amorphous Ga-Zn oxide (Ga:Zn = 2:1), O atom (bonded to 3 Ga; 3.29 Å from the defect) at an O vacancy holding two H (charge +2; as one H on metal and a hydroxyl; the missing O was bonded to 2 Ga and 2 Zn; nearest metals Ga at 1.9 Å, Zn at 1.9 Å, Ga at 2.4 Å, Zn at 2.5 Å and Zn at 3.3 Å)
functional: HSE06 on r²SCAN geometries
remark: such values missed their lab check; a learned potential made the glass
oxygen-17 quadrupolar coupling C_Q: 7.50 MHz

amorphous InGaZnO4 of low density (5.24 g/cm³), O atom (bonded to 3 In and 1 Ga; 2.48 Å from the defect) at an O vacancy holding one H (charge -1; as H on metal; the missing O was bonded to 1 In, 1 Ga and 1 Zn; nearest metals Ga at 1.5 Å, Zn at 1.7 Å, In at 2.3 Å, Zn at 3.0 Å and Zn at 3.3 Å)
functional: HSE06 on r²SCAN geometries
remark: such values missed their lab check; a learned potential made the glass; it may ionize in a larger cell; metals trap two of the electrons, and in HSE06 such forms are almost never as stable as charge +1
oxygen-17 quadrupolar coupling C_Q: -3.45 MHz